Calculated properties

DFT-LDA gives K2RuCl4Br2 (space group I4/mmm) a total magnetic moment per atom of 0.22 μB/atom.

HSE gives Pd on the Cu site (PdCu) (site 2 of 5) in Co-Ni-Cu compound Co3Ni2Cu5 (space group P3m1) (with 20% palladium) (remark: doubtful: the cell isn't fully relaxed) a density of states within about 0.4 eV of the Fermi energy of 0.352 states/eV per atom, a spin polarisation in the vicinity of the Fermi level of -28.84 %, a total spin moment per cell of 7.742 μB and a maximum spin magnetic moment on a single atom of 2.190 μB.

HSE predicts that Sn substituting for Nb (site 2 of 5) in TiNb5Al2C4 (space group P3m1) (1 in 20) has a density of states within about 0.4 eV of the Fermi energy of 0.269 states/eV per atom.

SOGGA11 predicts that Ni substituting for Pt (site 2 of 4) in Sc2NbPt9 (space group P4/mmm) (1 in 18) has a ΔE_sub of 0.58 eV.